Simulation summary

r²SCAN run on orthorhombic CoNbSi in Pnma finished: computed band-gap energy = 0.0 eV
r2SCAN+rVV10 run on monoclinic CuScSnTe3 in P2_1/m finished: hole eff. mass (b direction) = 0.25 m_e, valence-band hole effective mass at an angle of 16° to a = 0.96 m_e, hole effective mass at 16 degrees from the direction perpendicular to the ab plane = 1.2 m_e
r²SCAN run on monoclinic H6K5Na in C2/m finished: V_zz at the Na nucleus = -0.189 ×10²¹ V/m², Na-site field-gradient asymmetry parameter = 0.25, abs(C_Q) for Na = 0.474 MHz, frequency of the uppermost Na NQR line = 0.240 MHz
r²SCAN run on rhombohedral LaMgPd4Sb2 in R-3m finished: Bader volume averaged over La sites = 22.3 Å^3, Bader volume averaged over Mg sites = 5.3 Å^3, Bader volume averaged over Pd sites = 21.0 Å^3, Bader volume averaged over Sb sites = 23.1 Å^3
r²SCAN run on orthorhombic F3Rb2 in Cmc2_1 finished: Bader volume averaged over Rb sites = 25.0 Å^3, Bader volume averaged over F sites = 16.3 Å^3
r²SCAN run on tetragonal GaNi2SbTi2 in I-42d finished: 3d-projected electron count per Ti site in the occupied bands = 2.9, band center ε_3d − E_VBM of occupied Ti states = -1.61 eV, 3d-projected electron count per Ni site in the occupied bands = 8.8, band center ε_3d − E_VBM of occupied Ni states = -2.26 eV, 4s-projected electron count per Ga site in the occupied bands = 1.3, band center ε_4s − E_VBM of occupied Ga states = -6.41 eV
r²SCAN run on BaMg3Pb2 in C2/m finished: 5p-projected electron count per Ba site in the occupied bands = 6.0, occupied Ba 5p band center relative to the Fermi level = -14.45 eV, 6s-projected electron count per Pb site in the occupied bands = 1.8, occupied Pb 6s band center relative to the Fermi level = -8.92 eV, 6p-projected electron count per Pb site in the occupied bands = 4.2, occupied Pb 6p band center relative to the Fermi level = -2.16 eV
r²SCAN run on orthorhombic AlBaGeZn2 in Imm2 finished: computed band-gap energy = 0.0 eV
r²SCAN run on rhombohedral Cu2SeTe in R3m finished: 3d-projected electron count per Cu site in the occupied bands = 9.6, occupied Cu 3d band center relative to the Fermi level = -2.70 eV, 5s-projected electron count per Te site in the occupied bands = 1.8, occupied Te 5s band center relative to the Fermi level = -11.40 eV, 5p-projected electron count per Te site in the occupied bands = 4.5, occupied Te 5p band center relative to the Fermi level = -2.91 eV
r²SCAN run on Ni7GaAs2Te2 in I4/mmm finished: 5p-projected electron count per Te site in the occupied bands = 4.2, occupied Te 5p band center relative to the Fermi level = -4.08 eV
r²SCAN run on hexagonal AsC3Hf4 in P6_3/mmc finished: unscreened intraband plasma energy = 4.08 eV, lowest principal unscreened plasma frequency = 1.83 eV, lowest plasmon energy = 20.91 eV, solar energy absorption of an opaque layer = 49 %, visible light transmittance of a 10 nm film = 37 %, width of the hyperbolic region = 0.46 eV
r²SCAN run on monoclinic BaCuO5Pu in C2/c finished: heat of formation = -2.3 eV/atom
r²SCAN run on Y2Pt4CuSi3 in P-4m2 finished: 4d-projected electron count per Y site in the occupied bands = 2.1, occupied Y 4d band center relative to the Fermi level = -2.96 eV, 5d-projected electron count per Pt site in the occupied bands = 9.0, occupied Pt 5d band center relative to the Fermi level = -4.34 eV, 3d-projected electron count per Cu site in the occupied bands = 9.7, occupied Cu 3d band center relative to the Fermi level = -2.99 eV
r²SCAN run on monoclinic FeNi2Se4 in C2/m finished: Curie temperature = 656 K, T_MFA = 811 K, asymptotic Curie temperature = 811 K, magnon bandwidth W = 163 meV
r²SCAN run on Sc4Ni3Pt2 in C2/m finished: ρλ along the worst axis = 18.5 ×10⁻¹⁶ Ω m²
r2SCAN+rVV10 run on rhombohedral Ge2Se4V in R-3m finished: ω_p = 2.08 eV, root-mean-square Fermi velocity = 3.47 ×10⁵ m/s, resistivity–mean free path product (ρλ) = 41.3 ×10⁻¹⁶ Ω m², ħω_p,min = 0.43 eV, largest principal plasma frequency = 2.53 eV, ρλ product along the best axis = 27.9 ×10⁻¹⁶ Ω m²
r²SCAN run on orthorhombic Ca7Ga3N2 in Cmmm finished: computed band-gap energy = 0.0 eV
r²SCAN run on rhombohedral Ag2BiSe4Sn in R3m finished: ⟨q_Bader⟩(Ag) = 0.41 e, ⟨q_Bader⟩(Bi) = 1.07 e, ⟨q_Bader⟩(Sn) = 0.96 e, ⟨q_Bader⟩(Se) = -0.71 e
r²SCAN run on rhombohedral CeLi4S8Sc3 in R-3m finished: Ce atomic magnetic moment μ(Ce) = 0.94 Bohr magnetons
r2SCAN+rVV10 run on Fr2SnCl4 in I4/mmm finished: heat of formation = -1.8 eV/atom
r²SCAN run on hexagonal Cu2ScZn9 in P6/mmm finished: Fermi-level density of states = 0.23 per eV per atom
r²SCAN run on orthorhombic MgNi10Zr in Pmmm finished: Zr atomic magnetic moment μ(Zr) = -0.12 Bohr magnetons
r²SCAN run on rhombohedral CaGaPt2 in R-3m finished: width of the hyperbolic region = 0.00 eV, average interband ε₂ between 800 and 2500 nm = 35
r2SCAN+rVV10 shifted to the HSE06 gap run on tetragonal Br2Cs2K2O in I4/mmm finished: index of refraction at 589 nm for light polarized perpendicular to the c-axis = 1.67, refractive index along the c axis at 589 nm = 1.81
r2SCAN+rVV10 shifted to the HSE06 gap run on tetragonal FHgK in P4/nmm finished: long-wavelength limit of the optical refractive index n_∞ = 2.53, ε_∞ = 6.39, refractive index at 589 nm = 3.09, birefringence in the long-wavelength limit = 0.592, Δn at 589 nm = 1.176, photon energy at which the direct absorption coefficient reaches 1 μm⁻¹ = 1.84 eV
r²SCAN run on orthorhombic IrRhSn4Sr2 in Amm2 finished: real part of the relative permittivity at 633 nm = 0.33, absorptive part ε_2 of the complex permittivity for 633 nm light = 12
r2SCAN+rVV10 run on orthorhombic copper indium ditelluride in Pmn2_1 finished: ⟨q_Bader⟩(Cu) = 0.21 e, ⟨q_Bader⟩(In) = 0.77 e, ⟨q_Bader⟩(Te) = -0.49 e
r2SCAN+rVV10 shifted to the HSE06 gap run on monoclinic Br6SrTc in C2/m finished: computed optical absorption onset relative to E_g = 0.16 eV, photon energy at which the direct absorption coefficient reaches 10 μm⁻¹ = 2.79 eV, absorption coefficient at 589 nm from direct transitions = 0.00 per μm, photovoltaic efficiency limit of a 0.5 μm film from direct optical transitions = 9.2 %
r²SCAN run on tetragonal Ba3MnO15Ta4 in P4/mbm finished: velocity of the slowest spin waves = 1.7 km s⁻¹
HSE run on monoclinic K3NdP2S8 in P2_1/c (remark: 4f levels left out) finished: computed band-gap energy = 3.5 eV
r²SCAN run on tetragonal AgAu2GaSr in I-4m2 finished: width of the hyperbolic region = 0.00 eV, average interband ε₂ between 800 and 2500 nm = 38
r²SCAN run on tetragonal Al4MgPt3Sr2 in P-4m2 finished: absorption cross section per unit volume of a small sphere in water from 400 to 700 nm = 33 μm²/μm³, absorption cross section per unit volume of a small sphere in water from 700 to 1350 nm = 4.7 μm²/μm³